DFT results

We ran LDA on PbRu₂HfO₆ [P4/mmm] and found that its N(EF) is 0.562 states/eV per atom.